DFT results

The reaction [C4H9S]* + HfCl4 → Cl* + [C4H9S]HfCl3* at a full inhibitor layer of butanethiol (bound by BuSH → C4H9S* + ½ H2; 5.7 per nm²), less one molecule per cell, on (2×2)-O/Ru(0001) with 1/4 ML of O at hcp sites (1.76 nm² of surface per supercell) was studied in r²SCAN+rVV10 (remark: the reference layer relaxed to a lower form), where its Bader charge of the reacting Ru atom at the transition state equals 0.14 e, its Bader charge of the reacting S atom at the transition state equals -0.30 e, its Bader charge of the reacting Hf atom at the transition state equals 2.44 e and its Bader charge of the reacting Cl atom at the transition state equals -0.48 e.

The reaction Ru(EtCp)2 → C14H17Ru* + H* (by C-H scission; Ru(EtCp)2 = bis(ethylcyclopentadienyl)ruthenium) at a full inhibitor layer of butanethiol (bound by BuSH + OH* → C4H9S* + H2O; 3.8 per nm²), less one molecule per cell, on amorphous RuO2 film on Ru(0001) bearing 3.8 OH/nm² (model of the native oxide on Ru) (1.57 nm² of surface per supercell) was studied in r²SCAN+rVV10 (remark: an unconfirmed saddle; its electronic state is in doubt; one patch of a glass that a learned potential made; the reference layer relaxed to a lower form), where its Bader charge of the reacting Ru atom at the transition state equals 1.55 e, its Bader charge of the reacting O atom at the transition state equals -1.04 e, its Bader charge of the reacting C atom at the transition state equals -0.36 e and its Bader charge of the reacting H atom at the transition state equals 0.52 e.